HSEsol run on Fe5Co2Ni5 (C2/m) finished: N(E) within ~0.4 eV of EF = 0.307 states/eV per atom, DOS spin polarization near EF = -33.90 %, largest local spin magnetic moment μ_spin = 3.311 μ_B
GGA-PBEsol run on orthorhombic Ga3Ru8V4Si (Pmmm, orthorhombic), uniaxial strain ε = -2% along [010] finished: N(E) within ~0.4 eV of EF = 0.555 states/eV per atom, total energy per atom referenced to zero strain = 5.434 meV atom⁻¹, longitudinal stress in uniaxial tension (+) or compression (−) = -6.499 GPa
r²SCAN run on ZrTaNbMoS8 (Pmm2) finished: N(E) within ~0.4 eV of EF = 0.364 states/eV per atom, DOS spin polarization near EF = 20.81 %, largest local spin magnetic moment μ_spin = 0.438 μ_B
GAM run on tetragonal Ga12Cu2LaSr (I4/mmm, tetragonal) finished: N(E) within ~0.4 eV of EF = 0.271 states/eV per atom
rev-vdW-DF2 run on trigonal Re4S5Se2Te (P3m1, trigonal) finished: N(E) within ~0.4 eV of EF = 0.836 states/eV per atom
PBEsol+SOC run on In3Ga3PSb5 (Pmm2) finished: N(E) within ~0.4 eV of EF = 0.418 states/eV per atom
OFR2 run on triclinic C20H20F6O4PS12 (P-1, triclinic), at 1.5 gigapascals finished: N(E) within ~0.4 eV of EF = 0.064 states/eV per atom
OFR2 run on InGa2NAs2 (P3m1) finished: N(E) within ~0.4 eV of EF = 0.132 states/eV per atom
GGA-PBEsol run on monoclinic Au4Mo (C2/m, monoclinic), biaxial ε∥ = -1%, (010) plane finished: N(E) within ~0.4 eV of EF = 0.827 states/eV per atom, largest local spin magnetic moment μ_spin = 1.210 μ_B, total energy per atom referenced to zero strain = 1.450 meV atom⁻¹, mean in-plane stress σ∥ (positive = tensile) = -1.424 GPa
GGA-PBEsol run on austenitic GaNi2Fe, spin-parallel state finished: N(E) within ~0.4 eV of EF = 1.003 states/eV per atom, DOS spin polarization near EF = -52.44 %, largest local spin magnetic moment μ_spin = 2.734 μ_B
GGA-PBEsol run on FeRh2S4 (P-1) finished: N(E) within ~0.4 eV of EF = 0.545 states/eV per atom, largest local spin magnetic moment μ_spin = 1.033 μ_B
MS2 run on Al6Te7Se (Pm), at 2 GPa (remark: doubtful: the average over energy may be far from the value at the Fermi level itself, and can even change the other way) finished: N(E) within ~0.4 eV of EF = 0.194 states/eV per atom
HSE run on hexagonal InZr3N2 (P6_3/mmc, hexagonal) finished: N(E) within ~0.4 eV of EF = 0.389 states/eV per atom
GGA-PBEsol run on tetragonal Ta4Zr2TiHfGe4 (P4mm, tetragonal) finished: N(E) within ~0.4 eV of EF = 0.529 states/eV per atom
r²SCAN run on MgPd4Zn2Ga (Amm2) finished: N(E) within ~0.4 eV of EF = 0.292 states/eV per atom, ΔE vs. P4/mmm order = 4.086 meV atom⁻¹
GGA-PBEsol run on hexagonal Cu2LuYSi2 (P-6m2, hexagonal) finished: N(E) within ~0.4 eV of EF = 0.405 states/eV per atom
optB88-vdW run on trigonal PdPt2Se6 (P-31m, trigonal), P-31m-ordered, unlike-pair fraction 67% finished: N(E) within ~0.4 eV of EF = 0.297 states/eV per atom
r²SCAN run on triclinic RuNiPt6Rh4 (P-1, triclinic), using the Rh4Co6NiRu cell parameters finished: N(E) within ~0.4 eV of EF = 1.180 states/eV per atom
BEEF-vdW run on monoclinic Pt3CrSe8 (C2/m, monoclinic) finished: N(E) within ~0.4 eV of EF = 0.263 states/eV per atom, DOS spin polarization near EF = 15.61 %, largest local spin magnetic moment μ_spin = 2.822 μ_B
r2SCAN+rVV10 run on Mo2TiPtSe8 (P2/m), at 2 GPa finished: N(E) within ~0.4 eV of EF = 0.605 states/eV per atom
r²SCAN run on monoclinic PdNiMgSrSi2 (P2/m, monoclinic) finished: N(E) within ~0.4 eV of EF = 0.413 states/eV per atom
MS0 run on orthorhombic Al8SiCN4S2 (Amm2, orthorhombic), uniaxial strain ε = -3% along [100] finished: N(E) within ~0.4 eV of EF = 0.105 states/eV per atom
r²SCAN run on trigonal PbCuF6 (P-31c, trigonal) finished: N(E) within ~0.4 eV of EF = 0.271 states/eV per atom, DOS spin polarization near EF = -97.87 %, largest local spin magnetic moment μ_spin = 0.867 μ_B
r2SCAN+SOC run on monoclinic AlHfZr4N6 (C2/m, monoclinic), biaxial ε∥ = +1%, (001) plane finished: N(E) within ~0.4 eV of EF = 0.255 states/eV per atom